| formula | symmetry | system | theory | remark | result |
|---|---|---|---|---|---|
| Pd2Si | P-62m | random distribution of Pd on the Si sublattice, 3.2 per 100 lattice sites, or 10% of the Si sites | r2SCAN on PBEsol geometries | many defects may have changed form on relaxing | density of states at the Fermi level 0.31 states/(eV atom) |
| RhAl | Pm-3m | unsupported nanowire of diameter 1.2 nm with its axis along [110], made, 36 atoms per repeat, as Al18Rh18 | RPBE on rescaled r2SCAN geometries | a slightly lower magnetic state may exist | density of states at the Fermi level 0.684 states/(eV atom) |
| Ta2N | P-3m1 | randomly placed H atoms on N sites, 12.1 per 100 lattice sites, or 36% of the N sites | DFT (PBEsol) | a cell changed shape, which a film might not allow | density of states at the Fermi level 0.40 states/(eV atom) |
| Os | P63/mmc | freestanding 1.78-nm-thick (11-20)-oriented thin film, 13 atomic layers | r2SCAN meta-GGA | the relaxation wasn't fully converged; magnetic here, unlike the bulk, perhaps spuriously; functionals differ widely on its moments | density of states at the Fermi level 0.748 states/(eV atom) |
| NiSi2 | Fm-3m | freestanding 1.71-nm-thick (110)-oriented thin film, 9 atomic layers | RPBE on rescaled r2SCAN geometries | - | density of states at the Fermi level 0.325 states/(eV atom) |
| non-crystalline W80P20 | - | melt-quenched | DFT (PBEsol) | a learned potential made the glass | N(EF) 0.65 states/(eV atom) |
| CoSi2 | Fm-3m | freestanding 3.01-nm-thick (110)-oriented thin film, 16 atomic layers | PBEsol on rescaled r2SCAN geometries | - | density of states at the Fermi level 0.387 states/(eV atom) |
| NiSi | Pnma | freestanding 1.34-nm-thick (010)-oriented thin film, 8 atomic layers | RPBE on rescaled r2SCAN geometries | - | density of states at the Fermi level 0.366 states/(eV atom) |
| Ta | Im-3m | free-standing 0.83 nm diameter [110] nanowire, 14 atoms per repeat | PBEsol on rescaled r2SCAN geometries | functionals differ widely on its moments | density of states at the Fermi level 1.30 states/(eV atom) |
| PtSi | Pnma | antisite mixing between the sublattices, long-range order parameter 0.50, where 1 is ordered and 0 random | r2SCAN on PBEsol geometries | the perfect host distorts too; the lattice partly rebuilt itself on relaxing; a cell changed shape, which a film might not allow; not fully relaxed | density of states at the Fermi level 0.28 states/(eV atom); total energy per atom referenced to the perfect lattice 0.241 eV/atom |
| Ru2Si | Pnma | unsupported nanowire of diameter 0.45 nm with its axis along [010], made, 5 atoms per repeat, as Ru3Si2 | r2SCAN meta-GGA | magnetic here, unlike the bulk, perhaps spuriously; a lower magnetic state may have been missed | density of states at the Fermi level 0.351 states/(eV atom) |
| CuAl2 | I4/mcm | freestanding 1.13-nm-thick (110)-oriented thin film, 11 atomic layers, both faces Al-terminated and cut 0.77 Å above the next Cu layer | RPBE on rescaled r2SCAN geometries | - | density of states at the Fermi level 0.348 states/(eV atom) |
| VSi2 | P6222 | antisite mixing between the sublattices, long-range order parameter 0.76, where 1 is ordered and 0 random | DFT (PBEsol) | - | density of states at the Fermi level 0.50 states/(eV atom); total energy per atom referenced to the perfect lattice 0.213 eV/atom |
| Cu | Fm-3m | free-standing 0.72 nm thick (100) film, 4 atomic layers, with 7.8 H atoms/nm² adsorbed in an ordered layer on the top face | r2SCAN meta-GGA | - | electronic density of states D(EF) per atom of the conducting material 0.268 states/(eV atom) |
| Al | Fm-3m | randomly placed interstitial N atoms, 2.9 per 100 lattice sites | r2SCAN on PBEsol geometries | - | density of states at the Fermi level 0.36 states/(eV atom) |
| Ir | Fm-3m | unsupported nanowire of diameter 0.82 nm with its axis along [110], made, 10 atoms per repeat | PBEsol + non-self-consistent spin-orbit coupling on rescaled r2SCAN geometries | functionals differ widely on its moments | density of states at the Fermi level 1.75 states/(eV atom) |
| non-crystalline IrSi | - | melt-quenched | DFT (PBEsol) | a learned potential made the glass | N(EF) 0.28 states/(eV atom); energy above the Pnma crystal 0.257 eV/atom |
| TiN | Fm-3m | free-standing 0.75 nm diameter [110] nanowire, 14 atoms per repeat, as Ti7N7 | r2SCAN meta-GGA | magnetic here, unlike the bulk, perhaps spuriously | density of states at the Fermi level 0.179 states/(eV atom) |
| CoAl | Pm-3m | freestanding 0.71-nm-thick (100)-oriented thin film, 5 atomic layers, both faces Al-terminated | RPBE on rescaled PBEsol geometries | - | density of states at the Fermi level 0.544 states/(eV atom) |
| CoSi | P213 | free-standing 0.66 nm thick (100) film, 12 atomic layers, both faces Co/Si-terminated and cut 0.87 Å above the next Co/Si layer | RPBE on rescaled r2SCAN geometries | functionals differ widely on its moments | density of states at the Fermi level 0.490 states/(eV atom) |
| ZrAl | Cmcm | randomly distributed Al vacancies, 6.2 per 100 lattice sites, or 12% of the Al sites | r2SCAN on PBEsol geometries | run without spin, though such a defect may be magnetic | density of states at the Fermi level 0.73 states/(eV atom) |
| MoP | P-6m2 | unsupported nanowire of diameter 1.56 nm with its axis along [0001], made, 42 atoms per repeat, as Mo21P21 | PBEsol on rescaled r2SCAN geometries | functionals differ widely on its moments; its moments gain little, and may vanish with more k-points | density of states at the Fermi level 0.769 states/(eV atom) |
| Al3Ta | I4/mmm | random distribution of Ta on the Al sublattice, D022 structure, 6.2 per 100 lattice sites, or 8% of the Al sites | DFT (PBEsol) | - | density of states at the Fermi level 0.32 states/(eV atom) |
| TaN | P-6m2 | randomly placed C atoms on N sites, 2.9 per 100 lattice sites, or 6% of the N sites | LDA on PBEsol geometries | - | density of states at the Fermi level 0.20 states/(eV atom) |